| compound | symmetry | theory | result |
|---|---|---|---|
| Zr6CN2 | C2/m | r²SCAN | bulk modulus 154 GPa |
| Bi3InO6 | R-3 | HSE06 | volume 17 Å³ per atom |
| MgHg2CdTe4 | I-4 | r²SCAN+rVV10 | magnetic moment 0.0 μB per atom |
| B2 LaAg(211) surface | - | r²SCAN | work function 2.8 eV |